a free-standing (010) film of 6 cation layers cut from polar orthorhombic (Pca21) Hf0.5Zr0.5O2, polar axis c, Hf and Zr in alternate planes, 2×1 cell, bare, doped with 2 Y for Hf and 1 O vacancy per 53 Å² cell, dopants in the middle layers / one-shot HSE06 on r²SCAN+rVV10 orbitals and geometries (remark: not checked against measurements; includes a rearrangement of a face) / solution energy relative to bixbyite Y2O3 and monoclinic HfO2: -0.142 eV per Y
a free-standing (001) film of 6 cation layers cut from antipolar orthorhombic (Pbca) ZrO2, indexed on a 10.1 × 5.3 × 5.1 Å cell, bare, doped with 2 Y for Zr and 1 O vacancy per 53 Å² cell, dopants in the second cation layer / one-shot HSE06 on r²SCAN+rVV10 orbitals and geometries (remark: not checked against measurements) / solution energy relative to bixbyite Y2O3 and monoclinic ZrO2: -0.277 eV per Y
freestanding rutile-type GeO2 (P42/mnm) nanosheet with (110) faces and a thickness of 6 cation layers, 2×1 cell, bare, 2 Y on Ge sites and 1 O vacancy per 36 Å² cell, dopants in the outermost cation layer / r²SCAN+rVV10 (remark: not checked against measurements) / solution energy (taking up bixbyite Y2O3 and giving off rutile GeO2): -0.042 eV per Y / change in vacuum-level offset upon doping (face nearer the dopants minus far face): -0.60 eV
freestanding rutile-type TiO2 (P42/mnm) nanosheet with (110) faces and a thickness of 6 cation layers, 2×1 cell, bare, 2 Y on Ti sites and 1 O vacancy per 38 Å² cell, dopants in the outermost cation layer / PBEsol on r²SCAN+rVV10 geometries (remark: not checked against measurements; includes a lasting rearrangement of the host) / solution energy (taking up bixbyite Y2O3 and giving off rutile TiO2): 0.346 eV per Y / change in vacuum-level offset upon doping (face nearer the dopants minus far face): -0.57 eV
freestanding HfO2 membrane with (010) faces and 6 cation layers, derived from the polar oIII polymorph (Pca2_1), c is the polar axis, 2×1 cell, bare, 2 Y substituting Hf plus 1 missing O per 53 Å² cell, in the film's middle layers / PBEsol on r²SCAN+rVV10 geometries (remark: not checked against measurements; includes the doped film's leaving its phase) / solution energy relative to bixbyite Y2O3 and monoclinic HfO2: -0.470 eV per Y